In substituting for Sn in Ag6SnSb (space group Pmm2) (1 in 4) was studied in PBE, where its cell length a equals 4.848 Å, its cell length b equals 6.103 Å, its unit cell dimension c equals 5.303 Å, its average nearest-neighbor distance at the 12-coordinate dopant site equals 3.015 Å and its atomic volume change ΔΩ/Ω_0 equals -0.277 %.

Within PBE+D3(BJ), a neutral Ba interstitial in Ba3P4 (space group Cc) (28-atom cell, P-rich) (remark: doubtful: it includes the strain energy of another functional's geometry) is found to have a ΔE_f of 3.4 eV.

The (112̄0) facet of BaSrHgAs₂ (space group P3m1) (4.6 Å thick layer) was studied in PBE, where its CBM depth below vacuum equals 3.1 eV.

Within r2SCAN+D3(BJ), the point defect V_P× in In₃AlP₃As (space group R3m) (32 atoms per supercell) is found to have a largest local spin magnetic moment μ_spin of 0.155 μB.

Mo₃AlC₂ MAX phase was studied in PET-MAD-S 1.6 (machine-learned potential), where its elastic stiffness c44 equals 116.8 GPa and its VRH Poisson's ratio equals 0.308.

Within PBEsol, the (010) surface of CoFe (space group Imma) (5.9 Å film) is found to have an electronic DOS in a window of about ±0.2 eV centered on the Fermi energy of 0.800 states/eV per atom, a spin polarisation in the vicinity of the Fermi level of -59.50 % and a largest local spin magnetic moment μ_spin of 2.733 μB.

Within PBEsol, the point defect F_O in RbAuO (space group I4/mmm) (with 25% fluorine) is found to have a cell spin magnetic moment of 1 μB and a largest local spin magnetic moment μ_spin of 0.143 μB.

Within PET-OMAD-S (machine-learned potential), LaCo2B2 (space group I4/mmm) is found to have a mean atomic volume of 13 Å³/atom.